DFT results

amorphous In-Ga-Zn oxide (In:Ga:Zn = 2:3:1), Zn atom (bonded to 4 O; 3.91 Å from the defect) at an O vacancy (charge 0; the missing O was bonded to 1 In and 2 Ga; nearest metals Ga at 1.7 Å, Ga at 1.8 Å, In at 2.6 Å, In at 3.2 Å and Zn at 3.5 Å) by HSE06 on r2SCAN geometries (remark: such values missed their lab check; a learned potential made the glass) => ⁶⁷Zn quadrupole coupling C_Q (eQV_zz/h) 38.6 MHz
vitreous Ta3N5, one H2 molecule, at one cell's bottleneck, in a ring of 4 Ta and 4 N atoms, centred 1.9 Å from the nearest atom of the undisturbed glass, closest contact H to N 1.90 Å, at the transition state by r2SCAN+rVV10 (remark: a learned potential made the glass; bonds of the glass change; for the intact gas, which may also react with the glass) => Bader charge q_mol of the molecule -0.03 e, internuclear distance of the molecule's bond 0.775 Å, largest single-atom displacement of the glass network 0.40 Å, strain energy stored in the glass 0.48 eV
the aqueous oxidation of the Si-H bond of SiH2(GeH3)-H (a cluster model of SiGe) by H2SO5, 3 further explicit waters, etchant at 1 mol/L, its parts already together, one-step oxidation by ωB97M-V/C-PCM//B3LYP-D4 (remark: this method missed its lab check; the change with temperature is unreliable; B3LYP-D4 and ωB97M-V disagree, so the saddle may be misplaced; probably too high, as this functional overestimates saddles with a long O-O bond) => lg(k/s⁻¹) per bond from Eyring theory at 80 °C and c(preassociated etchant) = 1 mol/L -11.8, lg(k/s⁻¹) per bond from Eyring theory at 130 °C and c(preassociated etchant) = 1 mol/L -9.6
oxygen vacancy (V_O) in the vicinity of the SiO2/Ge(001) interface, z = 2.8 Å into a-SiO2 (z = 0 at interface 2), bonding neighbors: 2 Si by TASK (remark: one site in one model; one charge is only metastable; the same calculation in HSE06 missed its lab check) => ε(+1/0) − E_VBM, Ge -1.91 eV
α-cristobalite SiO2(101) with 4.9 single silanols per nm², reaction Mg-O-H* + ZnEt2 → Mg-O-ZnEt* + C2H6 (next cycle's ligand exchange; following O-H* + MgCp2 → O-Mg(C5H5)* + CpH and then O-Mg(C5H5)* + H2O → O-Mg(OH)* + CpH; the grafted Mg is bonded to two O and one OH of the surface), 1.63 nm² cell by rev-vdW-DF2//r2SCAN+rVV10 (remark: r2SCAN+rVV10 missed its lab check on barriers; other bonds change too; the starting surface has a lower form) => activation energy E_a measured from the adsorbed state 0.21 eV, ΔE_TS (vs. separated reactants) -0.62 eV, reverse activation barrier E_a,r with respect to the adsorbed products 1.55 eV, overall kinetic barrier (largest E_later − E_earlier over all pairs of states, counting desorption) 0.21 eV
non-crystalline In–Ga–Zn oxide with [In]:[Ga]:[Zn] = 4:1:1, O atom (bonded to 3 In; 2.76 Å from the defect) at an O vacancy (charge +2; the missing O was bonded to 4 In; nearest metals In at 2.2 Å, In at 2.4 Å, In at 2.5 Å, In at 2.7 Å and In at 3.6 Å) by LAK on r2SCAN geometries (remark: such values missed their lab check; a learned potential made the glass) => ¹⁷O quadrupole coupling constant (C_Q) 3.62 MHz
a shorted capacitor of tetragonal (P4mm) BaTiO3 (001) between Pt(001) electrodes, 17 cation planes thick, ending in TiO2, fcc Pt strained to fit the film, abrupt single-domain model, with Hf in place of all the outermost cations at its top interface, polarized toward the top interface, reached by spontaneous reversal from the opposite polarity by RPBE on r2SCAN+rVV10 geometries (remark: not checked against measurements) => out-of-plane E-field in the film (negative if depolarizing) 0.3 MV/cm
ZrSiO4 (I41/amd), La on Zr's site, charge -1, atom: O with 1 Si at 1.60 Å, 1 Zr at 2.16 Å and 1 La at 2.32 Å, 2.3 Å from the defect by PBEsol ΔSCF on r2SCAN geometries (remark: such values missed their lab check) => change in oxygen 1s binding energy from its perfect-crystal value -0.62 eV